Calculated properties

formula, case, method, remark, intramolecular Si–H bond length of the adsorbed species [Å]
SiH4 adsorbed on Si-terminated tetragonal WSi2(112) precovered with 16.9 F per nm², 1.24 nm² cell, rev-vdW-DF2, the surface itself rearranges; the layer has a lower arrangement that the search missed; may include a further rebuilding of the surface, 1.49